Formula  Space group  Case  Functional  Remark  Result
RbCs₂Br₃  P3̄m1  -  r²SCAN  -  volume 46.4 Å³ per atom
PtCaSiN  P4/nmm  -  GGA-PBEsol  -  lowest optical phonon at the zone centre (negative if imaginary) 75.88 cm⁻¹; resistivity from phonons at 300 K (in the basal plane) 29.37 μΩ cm; resistivity from phonons at 300 K (along c) 45.47 μΩ cm; electron-phonon coupling constant λ 0.384; electrons' mean free path at 300 K 8.664 nm
RhYLiAs  F4̄3m  -  GGA-PBEsol  without LO-TO splitting  highest zone-center phonon frequency 345 cm⁻¹
AuBa₂O₄  I4/mmm  -  r²SCAN  doubtful  resistivity at 300 K 60.0 μΩ cm
GeTi₃C₃Sn  Amm2  -  HSE  -  formation energy 0.23 eV per atom
ZnAlCu₂Mg₈  P422  +0.5% uniaxial strain along [001]  SevenNet-l3i5 (machine-learned potential)  -  lowest optical phonon at the zone centre (negative if imaginary) 91.48 cm⁻¹
L12 Ti3Al  Pm-3m  -  HISS  -  density of states within about 0.2 eV of the Fermi level 0.622 states/eV per atom
LiY2O3H  Immm  -  PBEsol+SOC  -  calculated band gap 1.87 eV